First-principles data

[PBE] Ga3AlN4 [Pmc21]: cell volume per atom = 11.5 Å³/atom
[MACE-MPA-0 (machine-learned potential)] Mg3CdZn2O6 [P3m1]: cell volume per atom = 10.5 Å³/atom
[PBEsol] IrNiGeSi [Pmm2]: cell volume per atom = 13.1 Å³/atom
[SevenNet-l3i5 (machine-learned potential)] Ir3Ni2 [C2/m]: cell volume per atom = 13.1 Å³/atom